When the reaction HfI4 → HfI3* + I* at a full inhibitor layer of acetic acid (bound by AcOH → C2H3O2* + ½ H2; 7.6 per nm²) on bare Ru(0001) (1.57 nm² cell, gas at 10 Pa) is calculated with transition-state theory on r2SCAN+rVV10 (remark: not checked against measurements; from a constrained structure, not a true saddle; the inhibitors move aside, over an unknown barrier; the top may be a constrained point on the way into the layer; with estimated vibrations), the log10 of the prefactor of the reaction from the adsorbed state in s⁻¹ at 250 °C is 12.4.